DFT results

Within LAK, an isolated sheet of PbSnO₂ (+2% equibiaxial in-plane strain) is found to have a ΔE vs. the undeformed cell of 4.710 meV per atom and an avg. in-plane σ_2D (tension > 0) of 1.288 N/m.